Simulation summary

With r2SCAN+U, we obtain for FeTiO3 [P1] a magnetic moment per atom of 0.00 μB per atom.
With r2SCAN meta-GGA, we obtain for tetragonal LaCoAsN [P4/nmm] a magnetic moment per atom of 0.15 μB per atom.
With r2SCAN meta-GGA, we obtain for tetragonal BaCo4B4 [P42/n] a magnetic moment per atom of 0.23 μB per atom.
Calculations on tetragonal CsW2O6 [I41/amd] with r2SCAN+U yield a magnetic moment per atom of 0.11 μB per atom.
With r2SCAN+rVV10, we obtain for monoclinic Pu2Cl5 [C2/c] a magnetic moment per atom of 1.57 μB per atom.
With r2SCAN meta-GGA, we obtain for monoclinic Ta4V2Si3C3 [C2/c] a magnetic moment per atom of 0.00 μB per atom.
Calculations on orthorhombic V5Mo6Al [Cmmm] with r2SCAN meta-GGA yield a magnetic moment per atom of 0.18 μB per atom.
Calculations on monoclinic Cs3LiU2Te6 [C2/m] with r2SCAN+rVV10 yield a magnetic moment per atom of 0.33 μB per atom.
Calculations on monoclinic Na2InCrS4 [P2/m] with r2SCAN meta-GGA yield a magnetic moment per atom of 0.00 μB per atom.
With r2SCAN meta-GGA, we obtain for monoclinic Mg2ScUN4 [P2/m] a magnetic moment per atom of 0.00 μB per atom.
With r2SCAN meta-GGA, we obtain for orthorhombic CsUOsO6 [Imma] a magnetic moment per atom of 0.00 μB per atom.
With r2SCAN meta-GGA, we obtain for Rb2Pt3US6 [Fmmm] a magnetic moment per atom of 0.17 μB per atom.